## reduced-density amorphous InGaZnO₄ (ρ = 5.53 g cm⁻³), In atom (neighbours O at 2.08, 2.09, 2.12, 2.14 and 2.19 Å; nearest metal Zn at 3.08 Å; 6.31 Å from the defect) at an O vacancy (charge +1; the missing O was bonded to 1 Ga and 2 Zn; nearest metals Ga at 1.8 Å, Zn at 1.9 Å, Zn at 2.2 Å, Zn at 3.2 Å and Zn at 3.5 Å)
r2SCAN results
remark: a learned potential made the glass; this form is never the stable one in HSE06
s-like net spin within the atom's PAW radius: 0.003 electrons
α minus β p-electron population in the atom's PAW sphere: 0.003 electrons
d-orbital spin population in the atom's PAW sphere: 0.001 electrons